Simulation summary

Q: What does r²SCAN+rVV10 with HSE06 band edges give for O on Cl's site in PrErH2Cl4 (P-6m2) (site 2i at 2/3 1/3 0.14)?
A: The ZPL energy for hole capture by the -1 charge state is 2.85 eV and the Franck–Condon shift for hole capture at charge -1 is 2.44 eV.

Task: estimate the DFT-r2SCAN result for a V_{Co} (q = 0) center in CoTi2S4 (C2/m) (Co-rich).
Answer: unrelaxed defect formation energy 0.28 eV and variation of the total magnetic moment 1.4 Bohr magnetons

Task: estimate the r²SCAN with HSE06 band edges result for a Li_{Sr} center in SrB2S4 (P21/c) (optimal growth conditions for forming the defect) (remark: further charges may be stable).
Answer: E_f(q = 0, E_F = E_VBM) 1.11 eV and E_f(q = -1, E_F = E_VBM) 1.64 eV

Q: What does DFT-r2SCAN give for a neutral O vacancy in LaY3O6 (C2) (site 4c at 0.15 0.63 0.53, O-rich)?
A: The ΔE_f is 6.84 eV.

Task: estimate the r²SCAN+rVV10 with HSE06 band edges result for interstitial H in Te4O9 (R-3) (remark: further charges may be stable).
Answer: (1+/1-) defect level above the top of the valence band 2.57 eV and (1+/1-) defect level below the bottom of the conduction band 1.00 eV

Task: estimate the r²SCAN with HSE06 band edges result for a Ho_{Ca} center in BaCaGa4O8 (Imm2) (remark: 4f levels left out).
Answer: (1+/0) defect level above the top of the valence band 4.89 eV and (1+/0) defect level below the bottom of the conduction band 0.04 eV

Task: estimate the r²SCAN with HSE06 band edges result for a C_{P} center in CdP4 (P21/c) (site multiplicity 4, Wyckoff letter e, coordinates 0.4 0.6 0.1).
Answer: (0/1-) defect level above the top of the valence band 0.10 eV and (0/1-) defect level below the bottom of the conduction band 0.93 eV

Task: estimate the DFT-r2SCAN result for an Al_{Zr} center in HfZrO4 (Pc) (ordered alloy phase) (remark: the host may rearrange around Al_Zr(+1)).
Answer: (1+/0) defect level above the top of the valence band -0.10 eV